Simulation summary

Compound & Space group & Theory & Remark & Result \\
\hline
half-Heusler HoAuPb & - & r2SCAN meta-GGA & 4f moments left out & net spin moment 0.00 Bohr magnetons per atom \\
Ra₂BeF₆ & Fm3̄m, cubic & r2SCAN meta-GGA & - & net spin moment 0.00 Bohr magnetons per atom \\
K2ZnGeS4 & P42/nnm & r2SCAN+rVV10 & - & mass per unit volume 3.18 g/cm3; energy of cohesion 3.52 eV/atom \\
CsGeBr₂Cl & Cmcm, orthorhombic & the Wannier-Mott model (on r2SCAN's masses and permittivity) & - & Wannier–Mott exciton Rydberg energy Ry* 0.202 eV; exciton radius in the hydrogenic Wannier-Mott model 8.2 Å \\
Ca₂PdTe & R3̄m, rhombohedral & r2SCAN+rVV10 & - & net spin moment 0.00 Bohr magnetons per atom \\
LiMgF₃ & P2₁/c, monoclinic & DFT (PBEsol) & - & mass per unit volume 2.89 g/cm3 \\
Rb₃AuPb₄ & Imm2, orthorhombic & r2SCAN+rVV10 & - & mass per unit volume 6.57 g/cm3; decomposition energy ΔEd (compound minus competing phases) 27 meV/atom \\
Ba2PbZrO6 & R32 & r2SCAN meta-GGA & - & electronic dielectric constant 4.99; min. optical phonon freq. (Γ point) 28 1/cm; frequency of the highest optical mode at the Γ point (LO–TO splitting included) 760 1/cm; average frequency of the IR-active modes 139 1/cm \\